Computed values

Formula  System  Theory  Remark  Result
Te–Pb pair (neutral atoms, isolated)  lowest-energy electronic solution found, vs. two non-interacting atoms  scalar-relativistic LDA  not checked against measurements; lacks spin-orbit coupling, which matters here  two-body interaction energy at 1.2 Å separation 150.3 eV; two-body interaction energy at 1.3 Å separation 97.39 eV; two-body interaction energy at 1.4 Å separation 63.30 eV; two-body interaction energy at 1.5 Å separation 40.88 eV; two-body interaction energy at 1.6 Å separation 25.85 eV; two-body interaction energy at 1.8 Å separation 8.602 eV
Te–W pair (neutral atoms, isolated)  lowest-energy electronic solution found, vs. two non-interacting atoms  scalar-relativistic r2SCAN  not checked against measurements  two-body interaction energy at 0.4 Å separation 8357.6 eV; two-body interaction energy at 0.45 Å separation 5774.9 eV; two-body interaction energy at 0.5 Å separation 4123.1 eV; two-body interaction energy at 0.6 Å separation 2255.8 eV; two-body interaction energy at 0.7 Å separation 1290.3 eV; two-body interaction energy at 0.8 Å separation 761.9 eV
an isolated pair of neutral Cr and Nb atoms  lowest electronic state found, relative to the separate atoms  scalar-relativistic CCSD(T)  not checked against measurements; less sure, as one determinant describes the pair poorly  two-body interaction energy at 1.4 Å separation 6.504 eV; two-body interaction energy at 1.5 Å separation 1.690 eV; two-body interaction energy at 1.6 Å separation -0.548 eV; two-body interaction energy at 1.8 Å separation -1.940 eV
Pd–Ir pair (neutral atoms, isolated)  lowest-energy electronic solution found, vs. two non-interacting atoms  scalar-relativistic ωB97M-V  not checked against measurements; lacks spin-orbit coupling, which matters here  two-body interaction energy at 1.8 Å separation 4.026 eV; two-body interaction energy at 2 Å separation 0.102 eV; two-body interaction energy at 2.2 Å separation -1.158 eV
an isolated pair of neutral Tc and Cd atoms  lowest electronic state found, relative to the separate atoms  scalar-relativistic LDA  not checked against measurements  two-body interaction energy at 2.4 Å separation -0.555 eV; two-body interaction energy at 2.6 Å separation -0.832 eV
Ge–Se pair (neutral atoms, isolated)  lowest-energy electronic solution found, vs. two non-interacting atoms  scalar-relativistic PBE0  not checked against measurements  two-body interaction energy at 2 Å separation -4.804 eV
Hf–W pair (neutral atoms, isolated)  lowest-energy electronic solution found, vs. two non-interacting atoms  scalar-relativistic Hartree-Fock  not checked against measurements; lacks spin-orbit coupling, which matters here  two-body interaction energy at 1.8 Å separation 6.208 eV; two-body interaction energy at 2 Å separation 2.778 eV; two-body interaction energy at 2.2 Å separation 1.395 eV
an isolated pair of neutral Ca and Au atoms  lowest electronic state found, relative to the separate atoms  scalar-relativistic Hartree-Fock  not checked against measurements  two-body interaction energy at 2.2 Å separation 0.402 eV